Computed values

Calculations on one Se atom on a free-standing h-BN sheet, one layer thick, with a 21.8° tilt boundary of pentagonal and heptagonal rings containing B–B bonds (saddle-point configuration for permeation, upper denotes one of the optimized defect's two different faces) with r2SCAN+rVV10 (remark: bonds of the sheet break open) yield a harmonic wavenumber of the guest with the sheet held still (highest mode) of 335 cm-1 and a harmonic wavenumber of the guest with the sheet held still (2nd highest mode) of 318 cm-1.